Computed values

Within r2SCAN, cubic Mn6Fe16Ge7 (Fm-3m, No. 225) is found to have an average volume per atom of 14 Å³ per atom.
Neutral V_N in orthorhombic Ti3CN2 (Immm, No. 71) was studied in r2SCAN, where its M_tot(with vacancy) − M_tot(pristine) equals 0.00 μB.
orthorhombic Cu11Sb3 (Amm2, No. 38) was studied in r2SCAN, where its E_f equals 0.1 eV atom⁻¹.
Within PBEsol, cubic Ru4AlSi3 (Im-3m, No. 229) is found to have an E_f of -0.7 eV atom⁻¹.
Within HSE06+D3, AgCdGaTe3 (Cm) is found to have an E_f of -0.3 eV atom⁻¹.
Within r2SCAN+rVV10, LaInBi (P4/nmm) is found to have a Wulff-shape surface energy Σγ_hkl A_hkl/ΣA_hkl of 0.57 J/m^2, a proportion of the equilibrium particle surface occupied by the dominant facet type of 48 %, a degree of flatness of the equilibrium particle shape of 1.39, an elongation of the Wulff shape of 1, a Wadell sphericity of the Wulff polyhedron of 0.85 and an energy of formation for a particle 5 nanometres in size of -0.665 eV atom⁻¹.
Within r2SCAN, a tetragonal NbZn2Al(110) slab (P4/mmm, No. 123) is found to have a work function φ of 4.2 eV.
tetragonal YZrGa4 (I-4m2, No. 119) was studied in r2SCAN, where its average volume per atom equals 19 Å³ per atom.
Within r2SCAN, rhombohedral Fe3Ni2Al5 (R-3m, No. 166) is found to have a magnetic moment per atom of 0.0 Bohr magnetons per atom.
The (201) surface of MnFe2B (Pnma) was studied in r2SCAN, where its work function φ equals 4.4 eV.
Within HSE06, as a correction to r2SCAN+rVV10, the (100) surface of Cs4MgS3 (P-1) (remark: about 1.6 eV less on a face of like energy) is found to have a HSE06 ionization potential of the most stable surface of 3.94 eV and an EA (HSE06) of 0.50 eV.
Within HSE06, Ba2Mg2Zn2B3As4N3 (P-1) is found to have a calculated band gap of 1.4 eV.
Within HSE06, hexagonal AgZnSiO2(BO3) (P65, No. 170) is found to have a calculated E_g^dir of 3.63 eV.
He_i in rhombohedral ZrAl8C7 (R-3m, No. 166) was studied in r2SCAN, where its He–host binding energy for a single guest atom equals -1.84 eV, its relaxation volume of one He interstitial equals 3.2 Å^3 and its ΔM_tot of the cell on adding one He atom equals 0.00 μB.
Within r2SCAN, the (010) surface of MgAl2SiO6 (Cmcm) is found to have a surface energy per unit area of 1.5 J/m^2.
NaReN2 (P63/mmc) was studied in r2SCAN, where its calculated band gap equals 0.2 eV.
Within r2SCAN, orthorhombic Lu5ScAl6O18 (Pmc21, No. 26) is found to have an average volume per atom of 10 Å³ per atom.
Mg2MnFe2H10 (P1) was studied in r2SCAN, where its maximum local moment m_max equals 3.86 μB, its magnetization equals 0.00 T and its lowest energy among non-FM spin configurations, referenced to FM equals -95 meV per magnetic atom.
Within HSE06, SrPbTi2O6 (I4mm) is found to have a calculated band gap of 3.2 eV. Measurements on Pb0.5Sr0.5TiO3 (alloy) find an optical gap of 3.55 eV (film).
orthorhombic W2NiRh2Ir3 (Amm2, No. 38) was studied in r2SCAN, where its bulk modulus B equals 338 GPa.
a monoclinic Pd5Pb3(30-1) slab (P2/c, No. 13) was studied in r2SCAN, where its work function φ equals 4.4 eV.
monoclinic Y2AlSi (P21/m, No. 11) was studied in PBEsol, where its density equals 4.24 g/cm^3, its decomposition energy (negative if stable) equals 1 meV/atom and its total DOS at the Fermi energy equals 0.73 per eV per atom.
orthorhombic TiTa2C3 (Immm, No. 71) was studied in r2SCAN, where its density equals 11.42 g/cm^3, its decomposition energy (negative if stable) equals -3 meV/atom, its cohesive energy per atom equals 8.09 eV atom⁻¹ and its total DOS at the Fermi energy equals 0.29 per eV per atom.
Within r2SCAN, trigonal Ni3Ga3Pb (P-3m1, No. 164) is found to have an average volume per atom of 16 Å³ per atom.